Computed values

When the (100) facet of ordered InP0.5Sb0.5 [C2] (4.4 Å film) is calculated with HSE06, the calculated band gap is 2.1 eV.